We ran r2SCAN+rVV10 on CdAg<sub>2</sub>GeTe<sub>3</sub>Se [Cm] and found that its net moment is 0.00 μB/atom.
When GaAsHBr [P3m1] is calculated with HSE06+D3, the net moment is 0.00 μB/atom.